Simulation summary

According to r2SCAN+SOC, In7Sr2Ge [No. 115] has a density of states within about 0.4 eV of the Fermi energy of 0.297 states/eV per atom. At the r2SCAN+D3(BJ) level, a neutral I vacancy (V_I) in CdCa2I6 [No. 162] (calculated in a cell of 27 atoms) shows a mean outward NN displacement Δr around the defect of 0.037 Å and a maximum host-atom displacement Δr_max of 0.311 Å.